Calculations on an In atom (neighbours O at 2.11, 2.11, 2.12 and 2.13 Å; H at 1.89 Å; nearest metal Zn at 3.09 Å; 1.89 Å from the defect) at an O vacancy holding one H (charge 0; as H on metal; the missing O was bonded to 2 In and 1 Ga; nearest metals Ga at 1.7 Å, In at 1.9 Å, Ga at 3.3 Å, In at 3.4 Å and Zn at 3.7 Å) in amorphous InGaZnO4 of low density (4.75 g/cm³) with HSE06 on r2SCAN geometries (remark: not checked against measurements; a learned potential made the glass; this method's Ga and In couplings were 30 to 70% too small in two measured radicals; the isotropic part lacks core polarization; this form is never the stable one in HSE06) yield an a_iso(¹¹⁵In) of 100 MHz, a ¹¹⁵In HFCC (smallest-magnitude principal component) of 96.0 MHz, a second-strongest principal hyperfine coupling to the indium-115 nucleus of 96.0 MHz and a largest-magnitude eigenvalue of the In-115 hyperfine matrix of 109 MHz.